DFT results

Calculations on orthorhombic CoRh$_2$ (space group Immm, orthorhombic) (double counting: fixed, bands: pbesol, kelvin: 600) with PBEsol+DMFT at 600 K with a fixed double counting, paramagnetic yield an energy gap from paramagnetic DMFT of 0.0 eV, a m*/m$_{DFT}$ from DMFT of 1.80, a Sommerfeld constant per formula unit calculated within DMFT of 23.0 mJ/(mol K²), a maximum persistent local moment μ$_{loc}$ (one Cartesian component, paramagnetic DMFT) of 0.90 μ_B and a largest unscreened (instantaneous) local moment along one axis within DMFT of 1.72 μ_B.

With PBEsol+DMFT at 600 K with a fixed double counting, paramagnetic, we obtain for orthorhombic Fe$_2$PdSb$_6$ (space group Pnnm, orthorhombic) (double counting: fixed, kelvin: 600) an energy gap from paramagnetic DMFT of 0.0 eV, a m*/m$_{DFT}$ from DMFT of 2.40, a Sommerfeld constant per formula unit calculated within DMFT of 43.5 mJ/(mol K²), a maximum persistent local moment μ$_{loc}$ (one Cartesian component, paramagnetic DMFT) of 0.70 μ_B and a largest unscreened (instantaneous) local moment along one axis within DMFT of 1.77 μ_B.

Calculations on rhombohedral ZrNbMn$_4$ (space group R3m, rhombohedral) (double counting: fixed, bands: r2scan, kelvin: 600) with r2SCAN+DMFT at 600 K with a fixed double counting, paramagnetic yield an energy gap from paramagnetic DMFT of 0.0 eV, a maximum persistent local moment μ$_{loc}$ (one Cartesian component, paramagnetic DMFT) of 1.23 μ_B and a largest unscreened (instantaneous) local moment along one axis within DMFT of 2.40 μ_B.

With PBEsol+DMFT at 600 K with a fixed double counting, paramagnetic, we obtain for orthorhombic Ti$_2$MnNiGe$_2$ (space group Pmn2$_1$, orthorhombic) (double counting: fixed, bands: pbesol, kelvin: 600) an energy gap from paramagnetic DMFT of 0.0 eV, a local magnetic moment at long times in dynamical mean-field theory of 2.00 μ_B and a DMFT instantaneous local magnetic moment of 2.68 μ_B.

Calculations on hexagonal Zr$_2$Mn$_3$Si (space group P6$_3$/mmc, hexagonal) (j: 0.9, double counting: fixed, bands: r2scan, kelvin: 600) with r2SCAN+DMFT at 600 K with J = 0.9 eV and a fixed double counting, paramagnetic yield an energy gap from paramagnetic DMFT of 0.0 eV, a maximum persistent local moment μ$_{loc}$ (one Cartesian component, paramagnetic DMFT) of 1.93 μ_B and a largest unscreened (instantaneous) local moment along one axis within DMFT of 2.77 μ_B.

Calculations on orthorhombic Mn$_3$FeB$_2$ (space group Fmm2, orthorhombic) (double counting: fixed, bands: pbesol, kelvin: 600) with PBEsol+DMFT at 600 K with a fixed double counting, paramagnetic yield an energy gap from paramagnetic DMFT of 0.0 eV, a m*/m$_{DFT}$ from DMFT of 2.48, a Sommerfeld constant per formula unit calculated within DMFT of 54.7 mJ/(mol K²), a local magnetic moment at long times in dynamical mean-field theory of 1.37 μ_B and a DMFT instantaneous local magnetic moment of 2.41 μ_B.

Calculations on orthorhombic NbMnP (space group Pnma, orthorhombic) (double counting: fixed, bands: pbesol, kelvin: 600) with PBEsol+DMFT at 600 K with a fixed double counting, paramagnetic yield an energy gap from paramagnetic DMFT of 0.0 eV, a m*/m$_{DFT}$ from DMFT of 3.20, a Sommerfeld constant per formula unit calculated within DMFT of 40.2 mJ/(mol K²), a maximum persistent local moment μ$_{loc}$ (one Cartesian component, paramagnetic DMFT) of 1.40 μ_B and a largest unscreened (instantaneous) local moment along one axis within DMFT of 2.35 μ_B.

Calculations on orthorhombic CoPd$_5$Se$_4$ (space group I222, orthorhombic) (double counting: fixed, bands: pbesol, kelvin: 600) with PBEsol+DMFT at 600 K with a fixed double counting, paramagnetic yield an energy gap from paramagnetic DMFT of 0.0 eV, a m*/m$_{DFT}$ from DMFT of 1.25, a Sommerfeld constant per formula unit calculated within DMFT of 19.5 mJ/(mol K²), a maximum persistent local moment μ$_{loc}$ (one Cartesian component, paramagnetic DMFT) of 0.37 μ_B and a largest unscreened (instantaneous) local moment along one axis within DMFT of 1.52 μ_B.

With PBEsol+DMFT at 600 K with a fixed double counting, paramagnetic, we obtain for trigonal Fe$_2$Co$_3$Sn (space group P$\bar{3}$m1, trigonal) (double counting: fixed, bands: pbesol, kelvin: 600) an energy gap from paramagnetic DMFT of 0.0 eV, a maximum persistent local moment μ$_{loc}$ (one Cartesian component, paramagnetic DMFT) of 2.60 μ_B and a largest unscreened (instantaneous) local moment along one axis within DMFT of 2.80 μ_B.

Calculations on hexagonal AcCoNi$_4$ (space group P$\bar{6}$m2, hexagonal) (double counting: fixed, bands: r2scan, kelvin: 600) with r2SCAN+DMFT at 600 K with a fixed double counting, paramagnetic yield an energy gap from paramagnetic DMFT of 0.0 eV, a maximum persistent local moment μ$_{loc}$ (one Cartesian component, paramagnetic DMFT) of 0.76 μ_B and a largest unscreened (instantaneous) local moment along one axis within DMFT of 1.51 μ_B.

With r2SCAN+DMFT at 600 K with J = 0.57 eV and a fixed double counting, paramagnetic, we obtain for tetragonal MgTi$_4$Mn$_2$ (space group I4/mmm, tetragonal) (j: 0.57, double counting: fixed, bands: r2scan, kelvin: 600) an energy gap from paramagnetic DMFT of 0.0 eV, a maximum persistent local moment μ$_{loc}$ (one Cartesian component, paramagnetic DMFT) of 1.07 μ_B and a largest unscreened (instantaneous) local moment along one axis within DMFT of 2.16 μ_B.

With r2SCAN+DMFT at 600 K with a fixed double counting, paramagnetic, we obtain for cubic FeCoSb (space group F$\bar{4}$3m, cubic) (double counting: fixed, bands: r2scan, kelvin: 600) an energy gap from paramagnetic DMFT of 0.0 eV, a maximum persistent local moment μ$_{loc}$ (one Cartesian component, paramagnetic DMFT) of 2.50 μ_B and a largest unscreened (instantaneous) local moment along one axis within DMFT of 2.74 μ_B.

Calculations on FeNiSb (space group F-43m) (double counting: fixed, bands: r2scan, kelvin: 600) with r2SCAN+DMFT at 600 K with a fixed double counting, paramagnetic yield an energy gap from paramagnetic DMFT of 0.0 eV, a maximum persistent local moment μ$_{loc}$ (one Cartesian component, paramagnetic DMFT) of 2.61 μ_B and a largest unscreened (instantaneous) local moment along one axis within DMFT of 2.80 μ_B.

Calculations on tetragonal Ca$_3$La$_2$Fe$_2$Nb$_2$As$_2$N$_6$S (space group I4/mmm, tetragonal) (double counting: fixed, bands: r2scan, kelvin: 600) with r2SCAN+DMFT at 600 K with a fixed double counting, paramagnetic yield an energy gap from paramagnetic DMFT of 0.0 eV, a maximum persistent local moment μ$_{loc}$ (one Cartesian component, paramagnetic DMFT) of 1.06 μ_B and a largest unscreened (instantaneous) local moment along one axis within DMFT of 2.12 μ_B.

With PBEsol+DMFT at 600 K with a fixed double counting, paramagnetic, we obtain for Ta2MoFe6 (space group I41/amd) (double counting: fixed, bands: pbesol, kelvin: 600) an energy gap from paramagnetic DMFT of 0.0 eV, a m*/m$_{DFT}$ from DMFT of 2.07, a Sommerfeld constant per formula unit calculated within DMFT of 92.6 mJ/(mol K²), a maximum persistent local moment μ$_{loc}$ (one Cartesian component, paramagnetic DMFT) of 0.91 μ_B and a largest unscreened (instantaneous) local moment along one axis within DMFT of 2.02 μ_B.

With r2SCAN+DMFT at 600 K with a fixed double counting, paramagnetic, we obtain for orthorhombic CaFeC$_2$ (space group Amm2, orthorhombic) (double counting: fixed, bands: r2scan, kelvin: 600) an energy gap from paramagnetic DMFT of 0.0 eV, a maximum persistent local moment μ$_{loc}$ (one Cartesian component, paramagnetic DMFT) of 0.90 μ_B and a largest unscreened (instantaneous) local moment along one axis within DMFT of 1.93 μ_B.

With r2SCAN+DMFT at 600 K with a fixed double counting, paramagnetic, we obtain for CuMnVSe4 (space group Imma) (double counting: fixed, kelvin: 600) an energy gap from paramagnetic DMFT of 0.0 eV, a maximum persistent local moment μ$_{loc}$ (one Cartesian component, paramagnetic DMFT) of 3.38 μ_B and a largest unscreened (instantaneous) local moment along one axis within DMFT of 3.60 μ_B.

With r2SCAN+DMFT at 600 K with a fixed double counting, paramagnetic, we obtain for orthorhombic KVTe$_2$ (space group Cmcm, orthorhombic) (double counting: fixed, bands: r2scan, kelvin: 600) an energy gap from paramagnetic DMFT of 0.0 eV, a maximum persistent local moment μ$_{loc}$ (one Cartesian component, paramagnetic DMFT) of 2.28 μ_B and a largest unscreened (instantaneous) local moment along one axis within DMFT of 2.60 μ_B.

Calculations on orthorhombic V$_2$Pd$_3$ (space group Immm, orthorhombic) with PBEsol+DMFT at 600 K with a fixed double counting, paramagnetic yield an energy gap from paramagnetic DMFT of 0.0 eV, a m*/m$_{DFT}$ from DMFT of 1.82, a Sommerfeld constant per formula unit calculated within DMFT of 25.5 mJ/(mol K²), a largest unscreened (instantaneous) local moment along one axis within DMFT of 2.21 μ_B and a maximum persistent local moment μ$_{loc}$ (one Cartesian component, paramagnetic DMFT) of 1.01 μ_B.

Calculations on trigonal Ni$_3$Mo$_8$N$_{12}$ (space group P$\bar{3}$1m, trigonal) (double counting: fixed, bands: pbesol, kelvin: 600) with PBEsol+DMFT at 600 K with a fixed double counting, paramagnetic yield an energy gap from paramagnetic DMFT of 0.0 eV, a m*/m$_{DFT}$ from DMFT of 2.10, a Sommerfeld constant per formula unit calculated within DMFT of 13.5 mJ/(mol K²), a maximum persistent local moment μ$_{loc}$ (one Cartesian component, paramagnetic DMFT) of 0.66 μ_B and a largest unscreened (instantaneous) local moment along one axis within DMFT of 1.69 μ_B.

Calculations on cubic V$_4$BS$_8$ (space group F$\bar{4}$3m, cubic) (double counting: fixed, bands: pbesol, kelvin: 600) with PBEsol+DMFT at 600 K with a fixed double counting, paramagnetic yield an energy gap from paramagnetic DMFT of 0.0 eV, a m*/m$_{DFT}$ from DMFT of 1.90, a Sommerfeld constant per formula unit calculated within DMFT of 37.6 mJ/(mol K²), a maximum persistent local moment μ$_{loc}$ (one Cartesian component, paramagnetic DMFT) of 0.73 μ_B and a largest unscreened (instantaneous) local moment along one axis within DMFT of 1.94 μ_B.

With r2SCAN+DMFT at 600 K with a fixed double counting, paramagnetic, we obtain for Fe5CoSn2 (space group Amm2) (double counting: fixed, bands: r2scan, kelvin: 600) an energy gap from paramagnetic DMFT of 0.0 eV, a maximum persistent local moment μ$_{loc}$ (one Cartesian component, paramagnetic DMFT) of 1.90 μ_B and a largest unscreened (instantaneous) local moment along one axis within DMFT of 2.39 μ_B.

Calculations on orthorhombic Li$_8$Sr$_4$Fe$_4$Al$_4$As$_{11}$P (space group Cmm2, orthorhombic) (double counting: fixed, bands: r2scan, kelvin: 600) with r2SCAN+DMFT at 600 K with a fixed double counting, paramagnetic yield an energy gap from paramagnetic DMFT of 0.0 eV, a maximum persistent local moment μ$_{loc}$ (one Cartesian component, paramagnetic DMFT) of 0.90 μ_B and a largest unscreened (instantaneous) local moment along one axis within DMFT of 2.05 μ_B.

Calculations on trigonal Fe$_2$Pd$_3$Al$_6$ (space group P$\bar{3}$m1, trigonal) (double counting: fixed, bands: pbesol, kelvin: 600) with PBEsol+DMFT at 600 K with a fixed double counting, paramagnetic yield an energy gap from paramagnetic DMFT of 0.0 eV, a m*/m$_{DFT}$ from DMFT of 1.46, a Sommerfeld constant per formula unit calculated within DMFT of 10.9 mJ/(mol K²), a maximum persistent local moment μ$_{loc}$ (one Cartesian component, paramagnetic DMFT) of 0.50 μ_B and a largest unscreened (instantaneous) local moment along one axis within DMFT of 1.77 μ_B.